Simulation summary

## NaAcSbH (space group P-6m2), +1% uniaxial strain along [0001]
DFT-HSE06 results
volume: 23.7 Å³/atom

## TiVGe (space group I4/mmm), +1% [100] uniaxial strain
DFT-HSE06 results
volume: 14.8 Å³/atom

## Nb6WAl (space group Pm-3)
PET-MAD-S 1.6 (machine-learned potential) results
volume: 17.7 Å³/atom

## Mg2Cd4S3Se3 (space group P3m1), +2% biaxial strain in the (0001) plane
PET-MAD-S 1.6 (machine-learned potential) results
volume: 26.7 Å³/atom